Simulation summary

trigonal In$_{3}$ScAl$_{2}$N$_{6}$ [P31m] / PET-MAD-S 1.6 (machine-learned potential) / formation energy per atom -0.9 eV per atom
monoclinic W$_{3}$Re [P2/m] / PET-MAD-S 1.6 (machine-learned potential) / G$_{H}$ 109.9 GPa / Hill-averaged Young's modulus 286.6 GPa / Poisson's ratio ν$_{H}$ in the Hill approximation 0.304 / longitudinal wave velocity of the polycrystalline aggregate 4.458 km/s / shear sound speed (polycrystalline) 2.366 km/s / Debye temperature Θ$_{D}$ from the average sound velocity 315.1 K; vs experiment: W0.75Re0.25 (alloy, A2 (bcc), Im-3m): Debye temperature = 351 K (calorimetric, low-temperature limit)
Ga5AlN6 [P3m1], -2.4% biaxial strain in the (0001) plane / HSE06@PBE / theoretical minimum direct energy gap 3.583 eV
rhombohedral YGaS$_{3}$ [R3c], external pressure of 0.5 GPa / PET-OMAD-S (machine-learned potential) / second-order elastic constant C$_{44}$ 23.65 GPa / Poisson's ratio ν$_{H}$ in the Hill approximation 0.342 / longitudinal wave velocity of the polycrystalline aggregate 5.274 km/s / shear sound speed (polycrystalline) 2.582 km/s / Debye temperature Θ$_{D}$ from the average sound velocity 300.4 K
orthorhombic Mn$_{3}$Ni$_{3}$Ge$_{2}$ [Amm2] / PBE / formation energy per atom -0.1 eV per atom
tetragonal ordered Ba$_{0.5}$Ca$_{0.5}$F$_{2}$ [P4/mmm], biaxially strained by +1% in the (001) plane / PBE / atomic volume 17 A^3/atom
BaTiTe2H2 [Pmm2] / HSE03 / theoretical E$_{gap}$ 0.5 eV
TiZr2S6, sheet, +2.4% uniaxial strain in its plane, at right angles to a shortest lattice vector / HSE03 / theoretical E$_{gap}$ 1.2 eV
MgSiO3 [R3c], -2.4% uniaxial strain along [1-100] / PBE+D3(BJ) / theoretical E$_{gap}$ 5.3 eV; vs experiment: unstrained MgSiO3 (enstatite, Pbca): band gap = 8.8 eV (300 K, normal-incidence specular reflectance)
orthorhombic IrPdSi$_{2}$ [Pmn2$_{1}$] / PBE / atomic volume 15 A^3/atom
hexagonal ordered InGa$_{0.5}$Al$_{0.5}$S$_{3}$ [P-6m2] / MACE-MPA-0 (machine-learned potential) / atomic volume 21 A^3/atom
TaO2F [P4/mmm] / PBE / atomic volume 16 A^3/atom